Calculated properties

Calculations on Ag on Ge's site in rutile GeO2 (P42/mnm) with HSE06 (remark: this charge state isn't settled) yield a nearest-neighbour Ag–O distance, charge state +1 of 1.94 Å, an Ag dopant offset from the lattice site at q = +1 of 0.00 Å, a nearest-neighbour Ag–O distance, charge state 0 of 1.94 Å, an Ag dopant offset from the lattice site at q = 0 of 0.00 Å, a nearest-neighbour Ag–O distance, charge state -1 of 2.04 Å and an Ag dopant offset from the lattice site at q = -1 of 0.00 Å.
With DD-RSH-CAM, we obtain for Ta-site Ag in ferroelectric LiTaO3 a nearest-neighbour Ag–O distance, charge state -1 of 1.96 Å, an Ag dopant offset from the lattice site at q = -1 of 0.06 Å, a nearest-neighbour Ag–O distance, charge state -2 of 2.08 Å, an Ag dopant offset from the lattice site at q = -2 of 0.05 Å, a nearest-neighbour Ag–O distance, charge state -3 of 2.09 Å and an Ag dopant offset from the lattice site at q = -3 of 0.02 Å.
Calculations on Ag on Y's site in rhombohedral YOF (R-3m) with r²SCAN yield a nearest-neighbour Ag–O distance, charge state +2 of 1.96 Å, an Ag dopant offset from the lattice site at q = +2 of 0.88 Å, a nearest-neighbour Ag–O distance, charge state -4 of 2.57 Å and an Ag dopant offset from the lattice site at q = -4 of 0.86 Å.
Calculations on Ag on Al's site in MgAl2O4 spinel (Fd-3m) with HSE06 (remark: this charge state isn't settled) yield a nearest-neighbour Ag–O distance, charge state -1 of 2.12 Å, an Ag dopant offset from the lattice site at q = -1 of 0.00 Å, a nearest-neighbour Ag–O distance, charge state -2 of 2.29 Å and an Ag dopant offset from the lattice site at q = -2 of 0.05 Å.